formula, symmetry, case, functional, remark, surface energy γ [J m⁻²]
(111̄)-oriented monoclinic AlCaMgNaO₁₂Si₄ surface, C2, -, r²SCAN, -, 1.38
(112̄0)-oriented rhombohedral Al₂BaH₈ surface, R3̄m, -, r²SCAN, -, 0.17
(011̄1)-oriented trigonal BiIn₂Se surface, P3̄m1, -, r2SCAN+rVV10, -, 0.37
chalcopyrite ZnSiP2, I-42d, (102) surface, r²SCAN, -, 1.01
(001)-oriented tetragonal AsSiTa surface, P4/nmm, -, r²SCAN, -, 0.93
(010)-oriented orthorhombic CLiN surface, Pnma, -, r²SCAN, -, 0.17
(221)-oriented orthorhombic Fe₃Mn₅ surface, Cmmm, -, r²SCAN, -, 2.01
(013)-oriented monoclinic HfN₆Ta₃ surface, P2₁/m, -, r²SCAN, -, 1.74
Ca(SH)2, Pnnm, (011) surface, r²SCAN, -, 0.34
(0001)-oriented rhombohedral Fe₅Ni₂ surface, R3̄m, -, r²SCAN, -, 2.35
(152)-oriented orthorhombic CdS₅Zn₄ surface, Imm2, -, r²SCAN, -, 0.52
(112)-oriented tetragonal HgIn₄Mg₁₅ surface, P4/mmm, -, r²SCAN, -, 0.68
(100)-oriented half-Heusler LiMgP surface, F4̄3m, -, r²SCAN, -, 0.09
(021)-oriented orthorhombic Bi₂MoO₆ surface, Cmce, -, r²SCAN, perhaps lowered by a distortion, 0.54
(101)-oriented tetragonal NdOPb surface, P4/nmm, -, r2SCAN+rVV10, -, 0.94
(102)-oriented tetragonal AgCd₂InSe₄ surface, I4̄2m, -, r2SCAN+rVV10, -, 0.49
(100)-oriented cubic perovskite LaO₃Ti surface, -, -, r²SCAN, -, 1.31
(010)-oriented orthorhombic AlGa₂Mn₃ surface, Cmmm, -, r²SCAN, -, 1.33
HfCuSi, Pnma, (112) surface, r²SCAN, -, 2.01
(011̄2)-oriented rhombohedral AsInTeZn surface, R3m, -, r2SCAN+rVV10, may be polar, 0.76
YFe2Si2, I4/mmm, "(105) surface, no spin", PBEsol, -, 2.15
(001)-oriented Ruddlesden-Popper Mn₂O₇Sr₃ surface, -, -, r²SCAN, -, 0.63
(021)-oriented orthorhombic Br₂FOP surface, Pnma, -, r2SCAN+rVV10, -, 0.13
(202̄1)-oriented hexagonal Ni₂Sc₃Zn₃ surface, P6̄2m, non-spin-polarized, r²SCAN, -, 1.41
(111)-oriented tetragonal BiLaSn surface, P4/nmm, -, r2SCAN+rVV10, -, 0.65
(100)-oriented monoclinic Li₃PaS₄ surface, P2/c, -, r²SCAN, -, 0.41
(001)-oriented monoclinic As₃PSn₂Zn₂ surface, C2, -, r2SCAN+rVV10, -, 0.81
(100)-oriented cubic Ga₂HgO₄ surface, Fd3̄m, -, r²SCAN, may be polar, 1.18
(111)-oriented monoclinic AgLiO₂ surface, P2₁/c, -, r²SCAN, -, 1.00
(102)-oriented FeB-type SiTh surface, -, -, PBEsol, -, 1.41
(211)-oriented cubic Ca₃Ge₁₃Rh₄ surface, Pm3̄n, -, r²SCAN, -, 1.00
(100)-oriented tetragonal RhSrZn₃ surface, P4/nmm, -, r²SCAN, -, 0.91